DFT results

Compound	System	Functional	Remark	Result
Hf0.5Zr0.5O2 (polar orthorhombic Pca2₁) doped with La on 6.25% of the cation sublattice and charge-balanced by vacancies on 1.56% of O sites	Hf15Zr15La2O63 SQS (one configuration), (001) film strained biaxially by +1%, collective polarization reversal with role reversal of polar and spacer layers	HSE06 on r²SCAN+rVV10 geometries	not checked against measurements; may be too low, as this method's own top may lie elsewhere	energy barrier to polarisation reversal, ΔEb 20.1 meV per formula unit
wurtzite-structure AlN with 33.3% of its cation sites occupied by Sc	(0001) film biaxially strained by +3%, one Al32Sc16N48 SQS, P reversal in 48 f.u., lowest path found, path unconstrained	r²SCAN	not checked against measurements	energy barrier to polarisation reversal, ΔEb 41.0 meV per formula unit
HfO2 (polar orthorhombic, Pca2_1) co-doped with Gd on 6.25% and Ti on 3.12% of cation sites, with charge-compensating vacancies on 1.56% of the O sublattice	fully relaxed, one Hf29Gd2TiO63 SQS, uniform switching through the tetragonal P4_2/nmc structure	LDA	not checked against measurements; the tetragonal structure is distorted	energy barrier to polarisation reversal, ΔEb 44.7 meV per formula unit; energy offset of the reversed-polarization state from the starting state, without dopant migration 1.9 meV per formula unit; spontaneous polarization Ps (half the switched charge along c) 51.2 μC/cm2
HfO2 (polar orthorhombic, Pca2_1) co-doped with La on 6.25% and Gd on 6.25% of cation sites, with charge-compensating vacancies on 3.12% of the O sublattice	fully relaxed, one Hf28La2Gd2O62 SQS, lowest unconstrained polarization switching pathway found for 32 f.u.	r²SCAN+rVV10	not checked against measurements	energy barrier to polarisation reversal, ΔEb 14.4 meV per formula unit
wurtzite-structure Al0.67Sc0.33N with 16.7% of its cation sites occupied by B	biaxially strained (+2%) (0001) film, single Al24Sc16B8N48 SQS, coherent polarization reversal through the layered hexagonal phase	r²SCAN	not checked against measurements	energy barrier to polarisation reversal, ΔEb 215.7 meV per formula unit; energy offset of the reversed-polarization state from the starting state, without dopant migration 54.6 meV per formula unit
wurtzite-structure Al0.67Sc0.33N with 8.33% of its cation sites occupied by La	(0001) film biaxially strained by +1%, one Al28Sc16La4N48 SQS, P reversal in 48 f.u., lowest path found, path unconstrained	LDA	not checked against measurements	energy barrier to polarisation reversal, ΔEb 61.2 meV per formula unit
wurtzite AlN co-doped with Mg (4.17% of cation sites) and Si (4.17% of cation sites)	zero stress, single Al44Mg2Si2N48 SQS, homogeneous polarization switching via the nonpolar h-BN-like phase	r²SCAN	not checked against measurements	energy barrier to polarisation reversal, ΔEb 240.5 meV per formula unit; energy offset of the reversed-polarization state from the starting state, without dopant migration 0.9 meV per formula unit; spontaneous polarization Ps (half the switched charge along c) 134.8 μC/cm2
HfO2 (polar orthorhombic Pca2₁) doped with Ba on 3.12% of the cation sublattice and charge-balanced by vacancies on 1.56% of O sites	(111) film biaxially strained by -3%, one Hf31BaO63 SQS, P reversal in 32 f.u., lowest path found, path unconstrained	r²SCAN+rVV10	not checked against measurements	energy barrier to polarisation reversal, ΔEb 21.6 meV per formula unit
polar orthorhombic (Pca21) HfO2 with Al on 6.25% of the cation sites and compensating vacancies on 1.56% of the O sites	(001) film at -1% biaxial strain, one quasi-random Hf30Al2O63 cell, uniform polarization reversal with oxygen crossing the cation planes, through Pbcm	HSE06 on r²SCAN+rVV10 geometries	not checked against measurements	energy barrier to polarisation reversal, ΔEb 173.1 meV per formula unit
polar orthorhombic (Pca21) Hf0.5Zr0.5O2 with Si on 6.25% of the cation sites	(111) film at -1% biaxial strain, one quasi-random Hf15Zr15Si2O64 cell, uniform polarization reversal with oxygen crossing the cation planes, through Pbcm	LDA	not checked against measurements	energy barrier to polarisation reversal, ΔEb 157.7 meV per formula unit; energy offset of the reversed-polarization state from the starting state, without dopant migration -3.9 meV per formula unit; spontaneous polarization Ps (half the switched charge along c) 78.2 μC/cm2
wurtzite Al0.75Sc0.25N co-doped with Ca (2.08% of cation sites) and Hf (2.08% of cation sites)	zero stress, single Al34Sc12HfCaN48 SQS, homogeneous polarization switching via the nonpolar h-BN-like phase	LDA	not checked against measurements	energy barrier to polarisation reversal, ΔEb 77.0 meV per formula unit; energy offset of the reversed-polarization state from the starting state, without dopant migration 9.5 meV per formula unit; spontaneous polarization Ps (half the switched charge along c) 113.8 μC/cm2
wurtzite-structure AlN with 16.7% of its cation sites occupied by Gd	(0001) film biaxially strained by 0%, one Al40Gd8N48 SQS, P reversal in 48 f.u., lowest path found, path unconstrained	HSE06 on r²SCAN+rVV10 geometries	not checked against measurements	energy barrier to polarisation reversal, ΔEb 60.1 meV per formula unit
Hf0.5Zr0.5O2 (polar orthorhombic Pca2₁) doped with Y on 6.25% of the cation sublattice and charge-balanced by vacancies on 1.56% of O sites	(001)-oriented film at -1% epitaxial strain, biaxial, one Hf15Zr15Y2O63 special quasirandom structure, uniform switching through the Pbcm phase, oxygen ions passing through the cation planes	LDA	not checked against measurements	energy barrier to polarisation reversal, ΔEb 147.6 meV per formula unit; energy offset of the reversed-polarization state from the starting state, without dopant migration 2.7 meV per formula unit; spontaneous polarization Ps (half the switched charge along c) 66.7 μC/cm2
wurtzite-structure Al0.75Sc0.25N with 16.7% of its cation sites occupied by La	biaxially strained (-3%) (0001) film, single Al28Sc12La8N48 SQS, coherent polarization reversal through the layered hexagonal phase	HSE06 on r²SCAN+rVV10 geometries	not checked against measurements	energy barrier to polarisation reversal, ΔEb 405.9 meV per formula unit
ZrO2 (polar orthorhombic Pca2₁) doped with Sr on 3.12% of the cation sublattice and charge-balanced by vacancies on 1.56% of O sites	(111)-oriented film at -3% epitaxial strain, biaxial, one Zr31SrO63 special quasirandom structure, uniform switching through the Pbcm phase, oxygen ions passing through the cation planes	r²SCAN	not checked against measurements	energy barrier to polarisation reversal, ΔEb 113.5 meV per formula unit; energy offset of the reversed-polarization state from the starting state, without dopant migration -2.3 meV per formula unit; spontaneous polarization Ps (half the switched charge along c) 63.4 μC/cm2
polar orthorhombic (Pca21) Hf0.5Zr0.5O2 with Ce on 9.38% of the cation sites	stress-free, one quasi-random Zr15Hf14Ce3O64 cell, uniform polarization reversal with oxygen crossing the cation planes, through Pbcm	r²SCAN+rVV10	not checked against measurements	energy barrier to polarisation reversal, ΔEb 144.7 meV per formula unit; energy offset of the reversed-polarization state from the starting state, without dopant migration 0.0 meV per formula unit; spontaneous polarization Ps (half the switched charge along c) 69.8 μC/cm2
wurtzite-structure ZnO with 50% of its cation sites occupied by Mg	biaxially strained (+2%) (0001) film, single Zn24Mg24O48 SQS, coherent polarization reversal through the layered hexagonal phase	HSE06 on r²SCAN+rVV10 geometries	not checked against measurements	energy barrier to polarisation reversal, ΔEb 101.7 meV per formula unit
wurtzite GaN with Sc on 16.7% of the cation sites	(0001) film at +2% biaxial strain, one quasi-random Ga40Sc8N48 cell, lowest unconstrained path found for polarization reversal in 48 formula units	PBEsol	not checked against measurements	energy barrier to polarisation reversal, ΔEb 85.8 meV per formula unit
wurtzite-structure Al0.67Sc0.33N with 8.33% of its cation sites occupied by Ga	biaxially strained (-3%) (0001) film, single Al28Sc16Ga4N48 SQS, coherent polarization reversal through the layered hexagonal phase	r²SCAN	not checked against measurements	energy barrier to polarisation reversal, ΔEb 486.0 meV per formula unit; energy offset of the reversed-polarization state from the starting state, without dopant migration 1.4 meV per formula unit
ZrO2, polar orthorhombic phase (Pca21)	stress-free, uniform polarization reversal through the tetragonal structure	PBEsol	not checked against measurements	energy barrier to polarisation reversal, ΔEb 41.5 meV per formula unit
polar orthorhombic (Pca21) HfO2	(001) film at +1% biaxial strain, lowest unconstrained path found for polarization reversal in 32 formula units	LDA	not checked against measurements	energy barrier to polarisation reversal, ΔEb 37.9 meV per formula unit
polar orthorhombic (Pca21) ZrO2 with Gd on 3.12% of the cation sites, Sc on 3.12% of the cation sites and compensating vacancies on 1.56% of the O sites	stress-free, one quasi-random Zr30GdScO63 cell, uniform polarization reversal with oxygen crossing the cation planes, through Pbcm	LDA	not checked against measurements	energy barrier to polarisation reversal, ΔEb 132.4 meV per formula unit; energy offset of the reversed-polarization state from the starting state, without dopant migration 2.6 meV per formula unit; spontaneous polarization Ps (half the switched charge along c) 66.2 μC/cm2
wurtzite GaN with charge-compensating vacancies on 4.17% of cation sites and 4.17% of N sites	lowest unconstrained ferroelectric switching pathway identified for 48 f.u., Ga46N46 supercell, zero external stress	HSE06 on r²SCAN+rVV10 geometries	not checked against measurements	energy barrier to polarisation reversal, ΔEb 79.3 meV per formula unit
wurtzite-structure AlN with 50% of its cation sites occupied by Y	zero stress, single Al24Y24N48 SQS, homogeneous polarization switching via the nonpolar h-BN-like phase	HSE06 on r²SCAN+rVV10 geometries	not checked against measurements	energy barrier to polarisation reversal, ΔEb 140.5 meV per formula unit